Simulation summary

| Crystal | Space group | System | Method | Remark | Valence band maximum below the vacuum level [eV] |
|---|---|---|---|---|---|
| PdN2O6 | - | neutral O vacancy (site 1 of 3) in a sheet, 36-atom cell | r²SCAN | doubtful | 7.3 |
| Sr2MnO3F | P4/nmm | (100) facet, thickness t = 7.6 Å | r²SCAN | not the ground state | 3.8 |